Calculations on gaseous W(CO)(N2) (name: carbonyl(dinitrogen)tungsten) with ωB97M-V//ωB97X-D3(BJ) (remark: a ground state's spin is unsure) yield a change in the cation's energy on relaxing from the neutral's geometry of -0.21 eV.

Calculations on gaseous Mo(NtBu)Me2 (name: (tert-butylimido)dimethylmolybdenum) with ωB97M-V//ωB97X-D3(BJ) yield a change in the cation's energy on relaxing from the neutral's geometry of -1.35 eV.

With ωB97M-V//ωB97X-D3(BJ), we obtain for gaseous MoOI2 (name: diiodooxomolybdenum) a change in the cation's energy on relaxing from the neutral's geometry of -0.16 eV and a change in the anion's energy on relaxing from the neutral's geometry of -0.13 eV.

With ωB97M-V//ωB97X-D3(BJ), we obtain for gaseous VH3 (name: vanadium trihydride) (remark: spin-contaminated) a change in the cation's energy on relaxing from the neutral's geometry (the cation is rearranged) of -2.78 eV.

Calculations on gaseous GeI2 (name: diiodogermylene) with ωB97M-V//ωB97X-D3(BJ) yield a change in the cation's energy on relaxing from the neutral's geometry of -0.22 eV and a change in the anion's energy on relaxing from the neutral's geometry of -0.27 eV.

With ωB97M-V//ωB97X-D3(BJ), we obtain for gaseous MoCl3 (name: molybdenum trichloride) a change in the cation's energy on relaxing from the neutral's geometry of -0.23 eV and a change in the anion's energy on relaxing from the neutral's geometry of -0.75 eV.

Calculations on gaseous SnF2I (name: difluoroiodotin) with ωB97M-V//ωB97X-D3(BJ) yield a change in the cation's energy on relaxing from the neutral's geometry of -0.88 eV and a change in the anion's energy on relaxing from the neutral's geometry of -0.67 eV.

With ωB97M-V//ωB97X-D3(BJ), we obtain for gaseous SiH2(OH) (name: dihydrido(hydroxo)silicon) a change in the cation's energy on relaxing from the neutral's geometry of -1.06 eV and a change in the anion's energy on relaxing from the neutral's geometry of -0.63 eV.

With ωB97M-V//ωB97X-D3(BJ), we obtain for gaseous CN (name: cyano radical) a change in the cation's energy on relaxing from the neutral's geometry of -0.19 eV and a change in the anion's energy on relaxing from the neutral's geometry of 0.00 eV.

With ωB97M-V//ωB97X-D3(BJ), we obtain for gaseous HNCO (name: isocyanic acid) a change in the cation's energy on relaxing from the neutral's geometry of -0.12 eV.

With ωB97M-V//ωB97X-D3(BJ), we obtain for gaseous AgCl(NH3) (name: amminechlorosilver) a change in the cation's energy on relaxing from the neutral's geometry of -0.02 eV and a change in the anion's energy on relaxing from the neutral's geometry (the anion is in loosely held pieces) of -0.09 eV.

Calculations on gaseous NHMe (name: methylaminyl radical) with ωB97M-V//ωB97X-D3(BJ) (remark: spin-contaminated) yield a change in the cation's energy on relaxing from the neutral's geometry (the cation is rearranged) of -4.62 eV.